Computed values

DFT (PBEsol) gives As2Ga2InSb in P3m1, no. 156 a formation energy of -0.14 eV per atom.